Computed values

* chromium disulfide (CrS2) (I-42d), (100) face: r²SCAN+rVV10 work function φ 5.74 eV
* Mn3Co (P4/mmm), (112) face: DFT (r2SCAN) work function φ 4.07 eV